orthorhombic Zn3Se2Te in No. 44
functional: DFT (r2SCAN)
longest distance from Zn to its first shell of neighbours: 2.634 Å

triclinic Hg2MnZnS2Se2 in No. 1
functional: DFT (r2SCAN)
longest distance from Zn to its first shell of neighbours: 2.473 Å

monoclinic ZnN6 in No. 14, +1% (001) biaxial strain
functional: r2SCAN+D3(BJ)
longest distance from Zn to its first shell of neighbours: 2.033 Å
strain normal to the (001) plane: -1.028 %

Mg2Zn3Se4Te in Imm2, at 8 GPa
functional: DFT (r2SCAN)
longest distance from Zn to its first shell of neighbours: 2.523 Å
change in volume: -10.78 %

monoclinic RbLiZnS2 in No. 15, +4.5% (100) biaxial strain
functional: DFT (r2SCAN)
longest distance from Zn to its first shell of neighbours: 2.395 Å
strain normal to the (100) plane: -4.639 %

orthorhombic ordered Mg0.5Zn0.5O in No. 65, pressure: 1.5 GPa
functional: DFT (r2SCAN)
longest distance from Zn to its first shell of neighbours: 2.004 Å
change in volume: -1.160 %

monoclinic Zn2HfO4 in No. 12, +1% (010) biaxial strain
functional: hybrid DFT (HSE06)
longest distance from Zn to its first shell of neighbours: 2.066 Å
strain normal to the (010) plane: -0.670 %

orthorhombic MgZn2SeTe2 in No. 44
functional: DFT (r2SCAN)
longest distance from Zn to its first shell of neighbours: 2.651 Å

BeZnSeTe in Pmm2, +1.5% uniaxial strain along [001]
functional: DFT (r2SCAN)
longest distance from Zn to its first shell of neighbours: 2.602 Å
mean transverse strain: -0.486 %

triclinic ordered Zn0.75Cd0.25S0.25Se0.5Te0.25 in No. 1
functional: DFT (r2SCAN)
longest distance from Zn to its first shell of neighbours: 2.617 Å

monoclinic ordered ZnSnAs1.5Sb0.5 in No. 5, -1.6% (001) biaxial strain
functional: DFT (r2SCAN)
longest distance from Zn to its first shell of neighbours: 2.602 Å
strain normal to the (001) plane: 1.302 %

orthorhombic Zn3Cd2In2S8 in No. 22
functional: hybrid DFT (HSE06)
longest distance from Zn to its first shell of neighbours: 2.446 Å

monoclinic Zn3PI3 in No. 6, -1.2% uniaxial strain parallel to [100]
functional: DFT (r2SCAN)
longest distance from Zn to its first shell of neighbours: 2.313 Å
mean transverse strain: 0.202 %

monoclinic Cd2ZnO3 in No. 9, pressure: 2.5 GPa
functional: DFT (r2SCAN)
longest distance from Zn to its first shell of neighbours: 1.970 Å
change in volume: -2.005 %

monoclinic ordered Mg0.5Cd0.25Zn0.25Se in No. 8, -0.8% (001) biaxial strain
functional: DFT (r2SCAN)
longest distance from Zn to its first shell of neighbours: 2.504 Å
strain normal to the (001) plane: 0.868 %

orthorhombic BeZn4Se3Te2 in No. 44, -1% uniaxial strain parallel to [010]
functional: DFT (r2SCAN)
longest distance from Zn to its first shell of neighbours: 2.604 Å
mean transverse strain: 0.272 %